When an O atom (bonded to 2 In and 1 Zn at 1.95 to 2.15 Å) in amorphous indium zinc oxide with an atomic In:Zn ratio of 5:1 (defect-free, quenched sample 7) is calculated with DFT (r2SCAN) (remark: such values missed their lab check; a learned potential made the glass), the ¹⁷O quadrupole coupling C_Q (eQV_zz/h) is -3.31 MHz and the EFG asymmetry parameter η is 0.62.

When an O atom (bonded to 3 Ga; 3.61 Å from the defect) at interstitial H (charge -1; as a hydroxyl; nearest metals Ga at 2.4 Å, Ga at 2.4 Å, Ga at 2.5 Å, Ga at 3.0 Å and Ga at 3.2 Å) in Ga2O3 in the amorphous phase is calculated with DFT (r2SCAN) (remark: such values missed their lab check; a learned potential made the glass; metals trap two of the electrons), the ¹⁷O quadrupole coupling C_Q (eQV_zz/h) is 5.37 MHz and the EFG asymmetry parameter η is 0.74.